hydroxylated monoclinic ZrO2(-111), with 4.5 bridging OH per nm², reaction O-H* + Zr(NMe2)4 → O-Zr(NMe2)3* + HNMe2 (Zr(NMe2)4 = tetrakis(dimethylamido)zirconium) at a full inhibitor layer of bis(dimethylamino)dimethylsilane (bound by SiMe2(NMe2)2 + H* → SiC4H12N* + C2H7N; 2.3 per nm²), 1.33 nm² cell, gas at 10 Pa by transition-state theory on optB88-vdW//r2SCAN+rVV10 (remark: not checked against measurements; from a constrained structure, not a true saddle; the final products' energy is unknown; the reference layer relaxed to a lower form; with estimated vibrations) => log10 of the net rate per site in s⁻¹ at 150 °C, ignoring competing reactions -62.3, log10 of the net rate per site in s⁻¹ at 250 °C, ignoring competing reactions -52.0, log10 of the net rate per site in s⁻¹ at 350 °C, ignoring competing reactions -45.0
La substituting for Hf in a stack of monoclinic HfO₂(010) sandwiched between Mo(110) electrodes with 5.6 extra O atoms/nm², interface #1, 8.0 Å from the electrode's outermost atomic layer, in the monoclinic phase of HfO₂, CN = 7 (O), 9.4×10¹³/cm² by LAK (remark: one site in one model) => charge state q(EF = EF,electrode) -1 e, number of electrons transferred from the defect to the electrode (Bader) -0.40, Q_Bader(La) 2.17 e
MoOCl₂* → MoOCl* + Cl* on Mo(111) by harmonic transition-state theory on rev-vdW-DF2 (remark: this method missed its lab check on barriers) => log10(kf/s⁻¹) at 200 °C 9.8, log10(kf/s⁻¹) at 300 °C 10.3, log10(kf/s⁻¹) at 400 °C 10.7, log10 kb (s⁻¹ per site, unit coverages) at 300 °C 8.5
reaction [Zn(H₂O)₆]²⁺ + C₆H₄NO₂⁻ ⇌ [Zn(C₆H₄NO₂)(H₂O)₄]⁺ + 2 H₂O in aqueous solution, ligand, in any protonation state: picolinate by ωB97M-V/SMD//B3LYP-D4 with no outer waters (remark: this method missed its lab check; the method's mean absolute error on like measurements is 8.1 log units) => log K for binding at 25 °C 11.7, ΔrG° at 25 °C -66.7 kJ mol⁻¹
the reaction Ti(HI)NI* → TiNI* + HI* on N/Ti-terminated TiN(100) by r2SCAN+rVV10//rev-vdW-DF2 (remark: this method puts whole depositions too far uphill) => reaction energy at infinite separation of the adsorbed species 0.32 eV
amorphous 1:3:6 indium-gallium-zinc oxide, Zn atom (bonded to 3 O and 1 H; to 4 O without the defect; 1.95 Å from the defect) at an O vacancy holding one H (charge -1; as H on metal; the missing O was bonded to 1 Ga and 3 Zn; nearest metals Ga at 1.8 Å, Zn at 1.9 Å, Zn at 2.2 Å, Zn at 2.6 Å and Zn at 3.3 Å) by r2SCAN meta-GGA (remark: not checked against measurements; a learned potential made the glass; metals trap two of the electrons, and in HSE06 such forms are almost never as stable as charge +1; without the cell's charged background, about 0.2 eV higher per unit of positive charge; with the core hole its sign may differ) => initial-state Zn 1s core-level shift (CLS) from the mean Zn binding energy in the defect-free film 0.66 eV, initial-state Zn 1s core-level binding energy shift relative to the same atom in the defect-free structure 0.77 eV
Zn₀.₆₇Mg₀.₃₃O with 8.33% cation-site Sr doping in the layered-hexagonal (h-BN-type) phase, layers held planar, stress-free, Zn₂₈Mg₁₆Sr₄O₄₈ SQS supercell, one configuration by DFT (PBEsol) (remark: not checked against measurements) => a-axis lattice parameter 3.508 angstrom, lattice constant c 4.444 angstrom
elementary step SiH₃SiH* + * → SiH₃* + SiH* on Si-terminated NiSi₂(111) by RPBE//rev-vdW-DF2 (remark: not checked against measurements) => reaction energy at infinite separation of the adsorbed species -0.22 eV
splitting of the Ge–H bond in GeH(GeH₃)F–H (a cluster mimicking Ge) by molecular water under aqueous conditions, alternative direct route with no adduct rather than the lowest route found, in neat water with 3 additional explicit waters by PBE0-D3(BJ)/SMD//B3LYP-D4 (remark: this method missed its lab check; ωB97M-V's barriers for Ge and SiGe are far above those from measured etch rates) => Δ‡G at 25 °C (greatest increase from the reactants or any preceding local minimum) 134.2 kJ mol⁻¹
amorphous TiO2 with 4.1 OH per nm², reaction O-H* + Ru(tmm)(CO)3 → O-Ru(CO)3(tmm·H)* (Ru(tmm)(CO)3 = tricarbonyl(trimethylenemethane)ruthenium) at a full inhibitor layer of bis(dimethylamino)dimethylsilane (bound by SiMe2(NMe2)2 + H* → SiC4H12N* + C2H7N; 2.0 per nm²), less one molecule per cell,, 1.46 nm² cell by optB88-vdW//r2SCAN+rVV10 (remark: not checked against measurements; one patch of a glass that a learned potential made) => apparent activation energy relative to the separated reactants 0.18 eV, activation energy Ea referenced to the adsorbed state 1.12 eV, inhibitor-induced shift in transition-state energy (inhibited minus uninhibited surface, each at its best site) 0.08 eV, reaction energy before product desorption, relative to the separated reactants -0.98 eV
Ir(111)-(2×2)-O (θ = 1/4, fcc sites), Cl atom (bonded to Si; one of 3 alike) of intact adsorbed SiCl4, coverage = 0.98/nm2 by r2SCAN+rVV10 (remark: at best metastable, as a reacted form is lower) => interatomic distance between bonded Cl and Si atoms 2.01 angstrom, height relative to the topmost heavy atom of the surface before adsorption 2.6 angstrom
polar orthorhombic (Pca21) ZrO2 with Ce on 6.25% of the cation sites, (001) film at -3% biaxial strain, one quasi-random Zr30Ce2O64 cell, single domain, axis 1 the long one and 3 along the polarization as counted from fluorite by DFT (PBEsol) (remark: not checked against measurements; functionals disagree widely) => effective thin-film piezoelectric coefficient d33,f (substrate-clamped, along the surface normal) -1.63 pm/V